{"compound": "hydroxylated α-cristobalite SiO2(101) (single silanols, 4.9 OH/nm²)", "system": "reaction Sn-O-H* + Ti(OMe)4 → Sn-O-Ti(OMe)3* + MeOH (next cycle's ligand exchange; following O-H* + SnCl4 → O-SnCl3* + HCl and then O-SnCl3* + H2O → O-SnCl2(OH)* + HCl and then O-SnCl2(OH)* + H2O → O-SnCl(OH)2* + HCl and then O-SnCl(OH)2* + H2O → O-Sn(OH)3* + HCl; the grafted Sn is bonded to one O and one OH of the surface), cell area 1.63 nm²", "method": "r2SCAN+rVV10", "remark": "not checked against measurements; the starting surface has a lower form", "adsorption energy E_ads of the reactant (negative = exothermic) [eV]": -2.10, "overall reaction energy at the most favourable site found (isolated reactants → isolated products) [eV]": -0.79}
{"compound": "ferroelectric Pca2_1 HfO2(001) film sandwiched between Mo(110) electrodes under short-circuit conditions", "system": "8 cation planes thick, bcc Mo strained to fit the film, abrupt single-domain model, polarization counted from cubic fluorite, with 1/2 H added for each outermost cation at its top interface, polarized away from the top interface, planes counted from the interface that the polarization points away from", "method": "r2SCAN+rVV10", "remark": "not checked against measurements", "average cation Bader charge in cation layer 1 [e]": 2.51, "average cation Bader charge in cation layer 2 [e]": 2.65, "average cation Bader charge in cation layer 3 [e]": 2.65, "average cation Bader charge in cation layer 4 [e]": 2.65, "average cation Bader charge in cation layer 5 [e]": 2.66, "average cation Bader charge in cation layer 6 [e]": 2.66}
{"compound": "bare tetragonal SrTiO3(001), SrO-ended", "system": "ordered monolayer of the phosphonic acid C10H6F17O3P (R-PO(OH)2 → RPO3H* + H*, R = 1H,1H,2H,2H-perfluorodecyl, H* on a surface anion)", "method": "BEEF-vdW on rev-vdW-DF2 geometries", "remark": "this kind of calculation missed its lab check; at one density or more, protons moved, so the layer isn't quite the equation's product; at one density or more, includes a rearrangement of the surface", "surface density that minimises the energy per adsorbed molecule (1.65, 2.2 and 3.3 compared) [molecules/nm²]": 2.20}
{"compound": "hydroxylated hexagonal La2O3(0001), with 10.0 OH per nm²", "system": "etch step *La + *OH + HF(g) → *La-F + H2O(g) (HF turning OH into H2O), 1.20 nm² cell", "method": "r2SCAN+rVV10", "remark": "the surface has many forms, and lower ones may exist; the surface is metastable, as it has a lower form", "length of the newly formed La–F bond in the product [Å]": 2.44}
{"compound": "Si0.5Ge0.5(100)-(2×1), with one Cl on each dimer atom", "system": "etch step (*Ge)(*Si)GeCl2 → the surface without it + GeCl2(g) (GeCl2 leaving; once the site has reacted with 1 HCl), at the Ge that starts bonded to Cl at 2.17, Cl at 2.18, Si at 2.41 and Ge at 2.45 Å, whose 2.41 Å bond breaks, whose 2.45 Å bond breaks, 1.22 nm² cell", "method": "r2SCAN+rVV10", "remark": "this method missed its lab check on desorption; includes the strain of a crowded layer; one random arrangement of the alloy", "reaction energy ΔE with the products at infinite separation [eV]": 1.92, "desorption energy of the gas-phase product [eV]": 0.61}
{"compound": "monoclinic ZrO2", "space_group": "P21/c", "system": "C on O's site next to Y on Zr's site, charge 0, spin 1/2, on the O site with 3 Zr at a mean 2.09 Å, about C1 symmetry, nucleus: Zr with 7 O at 2.04 to 2.28 Å, 3.17 Å from the atom with the most spin", "method": "PBEsol on HSE06 geometries", "remark": "the isotropic part lacks core polarization", "axial hyperfine parameter b of ⁹¹Zr (defined by A∥ = a + 2b) [MHz]": -2.35}
{"compound": "monoclinic HfO2", "space_group": "P21/c", "system": "interstitial W, net spin 0 μB at charge +2 and 1 μB at charge +1", "method": "DD-r2SCAN", "remark": "a lower electronic state was found; such values missed their lab check", "reorganization energy in charge state +2, from the optimized geometry of charge state +1 [eV]": 1.27, "Huang–Rhys factor S for relaxation in charge state +2 from the geometry of charge state +1": 49, "effective phonon energy at charge +2, +2/+1 configuration coordinate [meV]": 22, "reorganization energy in charge state +1, from the optimized geometry of charge state +2 [eV]": 1.49, "Huang–Rhys factor S for relaxation in charge state +1 from the geometry of charge state +2": 69, "effective phonon energy at charge +1, +2/+1 configuration coordinate [meV]": 18}
{"compound": "MoF6 adsorbate on tetragonal MoSi2(112) (Si termination) precovered with N(CH3)2 at 3.2 nm⁻²", "system": "supercell area of 1.24 nm²", "method": "r2SCAN+rVV10//rev-vdW-DF2", "remark": "the same calculation in rev-vdW-DF2 missed its lab check on clean surfaces; a ligand has nearly left the adsorbed molecule", "adsorption energy relative to that on the clean surface (positive = destabilized) [eV]": -0.06}
{"compound": "3C-SiC", "system": "Si_i, 3C polytype, charge 0, C2v symmetry, local vibrational mode: the 3rd highest of 4, mostly of atoms other than the defect's Si, in a phonon gap", "method": "HSE06 at r2SCAN's lattice", "remark": "its lab check passed, but had no case like this", "wave number within the harmonic approximation [cm^-1]": 692}
{"compound": "a single Zn adatom on Au(100)", "method": "transition-state theory on r2SCAN+rVV10", "remark": "this method missed its lab check on barriers", "single-path hopping rate in the most favourable direction at 25 °C [s⁻¹]": 24, "single-path hopping rate in the most favourable direction at 100 °C [s⁻¹]": 4700, "single-path hopping rate in the most favourable direction at 250 °C [s⁻¹]": 1.9e+06, "single-path hopping rate in the most favourable direction at 400 °C [s⁻¹]": 5.2e+07}
{"compound": "HfN", "space_group": "Fm-3m", "system": "C at a vacancy trap on the Hf sublattice, 1 N around C, host N atoms off their lattice positions, vacancy creation counted, CH4 precursor with H2 by-product, pure Hf reference", "method": "r2SCAN+rVV10 on rescaled r2SCAN geometries", "remark": "not checked against measurements", "E_sol (no ZPE) [eV]": 6.11, "ΔE_sol (with r2SCAN ZPE correction) [eV]": 5.60}
{"compound": "extra H₂O molecule, whole or dissociated into two OH groups, in amorphous Ga-Zn oxide (Ga:Zn = 2:1)", "system": "EF at the CBM, relative to gas-phase H2O", "method": "HSE06 (relaxed in HSE06)", "remark": "a learned potential made the glass; not checked against measurements, and a related check on crystals missed; without dispersion", "σ(E_f) over sites next to voids, two-hydroxyl form, q = 0 [eV]": 0.38, "spread (standard deviation) of the formation energy across near-void sites, charge state 0, as a whole molecule [eV]": 0.12}
{"compound": "amorphous mixed oxide of indium, gallium and zinc in the atomic proportions 2:1:2", "system": "O atom (neighbours Zn at 2.05 Å (which has 4 O), In at 2.10 Å (4 O), In at 2.15 Å (6 O), In at 2.17 Å (4 O); 2.68 Å from the defect) at an O vacancy with one H 2.2 Å away (charge -1; as H on metal; the missing O was bonded to 3 In and 1 Ga; the metals nearest to the vacant site are Ga at 1.6 Å, In at 2.2 Å, In at 2.5 Å, In at 2.5 Å and Ga at 3.4 Å)", "method": "r2SCAN", "remark": "not checked against measurements; a learned potential made the glass; it may ionize in a larger cell; metals trap two of the electrons, and in HSE06 such forms are almost never as stable as charge +1; without the cell's charged background, about 0.2 eV higher per unit of positive charge; with the core hole its sign may differ", "initial-state O 1s core-level binding energy shift relative to the O average in the defect-free film [eV]": 1.03, "initial-state O 1s core-level shift (CLS) from the same atom's binding energy in the pristine structure [eV]": 0.53}
{"compound": "amorphous In-Zn oxide (In:Zn = 2:1)", "system": "O atom (bonded to 2 In and 2 Zn at 2.01 to 2.10 Å), defect-free, quenched sample 5", "method": "r2SCAN with semicore states", "remark": "such values missed their lab check; a learned potential made the glass", "electric quadrupole coupling constant C_Q of the O-17 nucleus [MHz]": 2.29}
{"compound": "wurtzite GaN", "system": "(Mn_Ga + Cd_Ga) complex, charge 0, spin 3/2, about Cs symmetry, nucleus: Ga with 4 N at 1.89 to 2.01 Å, 3.24 Å from the atom with the most spin, mean of 2 alike", "method": "r2SCAN on HSE06 geometries", "⁶⁹Ga nuclear quadrupole coupling eQV_zz/h [MHz]": 16.6, "site spin magnetisation (Voronoi-cell integration) [electrons]": 0.011}
{"compound": "Si3H8* → SiH3SiH2SiH2* + H* on a NiSi(111) slab (Ni/Si-terminated) with a preadsorbed EtCp coverage of 1.9 nm⁻²", "system": "supercell area of 1.54 nm²", "method": "rev-vdW-DF2", "remark": "this method missed its lab check on clean surfaces' barriers; a lower path, on which other bonds change too, may exist", "activation energy (Ea) relative to the adsorbed reactant state [eV]": 0.67, "reverse barrier height, Eb,rev, from products at infinite separation on the surface [eV]": 1.85, "transition-state energy referenced to the vapour-phase reactant [eV]": 0.03}